- Ti4C2GeCd (P-6m2, No. 187): SevenNet-l3i5 (machine-learned potential) Voigt–Reuss–Hill shear modulus 59.23 GPa, Hill-averaged Young's modulus 151.3 GPa, single-crystal elastic constant C11 209.8 GPa, single-crystal elastic constant C12 74.45 GPa, single-crystal elastic constant C13 65.40 GPa, single-crystal elastic constant C33 189.3 GPa